Calculated properties

Cs2MnCl6 (Fm-3m, #225)
functional: r2SCAN+rVV10
calculated density: 3.45 g/cm³
ΔE vs. competing phases: -79 meV per atom
cohesive energy: 3.29 eV atom⁻¹

NaLi3Sr4As4 (P63mc, #186)
functional: r2SCAN+rVV10
calculated density: 3.99 g/cm³
cohesive energy: 3.32 eV atom⁻¹

V6Si5 (Ibam)
functional: r2SCAN
calculated density: 5.21 g/cm³
ΔE vs. competing phases: 6 meV per atom
cohesive energy: 5.24 eV atom⁻¹
density of states at the Fermi energy: 0.61 per eV per atom
observed: V6Si5 (Ti6Ge5 type, Immm): density 5.09 g/cm³

KCdScTe3 (Cmcm, #63)
functional: r2SCAN
calculated density: 4.85 g/cm³
ΔE vs. competing phases: 45 meV per atom
cohesive energy: 3.26 eV atom⁻¹

NbSbS2 (P-6m2, #187)
functional: LDA
calculated density: 5.80 g/cm³
density of states at the Fermi energy: 0.22 per eV per atom

MnFe2 (I4/mmm)
functional: r2SCAN
calculated density: 7.53 g/cm³
ΔE vs. competing phases: 101 meV per atom
cohesive energy: 4.09 eV atom⁻¹
density of states at the Fermi energy: 0.58 per eV per atom

Bi2AlReO8 (Pm)
functional: r2SCAN
calculated density: 6.98 g/cm³
cohesive energy: 5.08 eV atom⁻¹

Sc3Tc (P4/mmm, #123)
functional: r2SCAN
calculated density: 4.55 g/cm³
ΔE vs. competing phases: 85 meV per atom
cohesive energy: 4.68 eV atom⁻¹
density of states at the Fermi energy: 1.26 per eV per atom

PbClF (F-43m, #216)
functional: r2SCAN
calculated density: 6.19 g/cm³
ΔE vs. competing phases: 231 meV per atom
cohesive energy: 3.47 eV atom⁻¹
observed: PbClF (matlockite, P4/nmm): density 7.1 g/cm³

AgAl2SbTe2 (I-4m2, #119)
functional: r2SCAN+rVV10
calculated density: 4.98 g/cm³
ΔE vs. competing phases: 23 meV per atom
cohesive energy: 3.40 eV atom⁻¹

YH3 (Fm-3m)
functional: r2SCAN
calculated density: 4.46 g/cm³
ΔE vs. competing phases: 85 meV per atom
density of states at the Fermi energy: 0.07 per eV per atom
observed: YH3 (hexagonal close-packed): density 3.946 g/cm³ (X-ray density)

K3ZnH5 (I4/mcm, #140)
functional: r2SCAN+rVV10
calculated density: 2.07 g/cm³
ΔE vs. competing phases: -2 meV per atom
cohesive energy: 2.12 eV atom⁻¹